When Ag5FI4 (I4/mmm) is calculated with DFT-PBEsol, the volume is 26.0 Å³ per atom.

When Ag3Pd3InSb (Imm2) (-2.4% biaxial strain in the (010) plane) is calculated with DFT-r2SCAN, the volume is 17.1 Å³ per atom.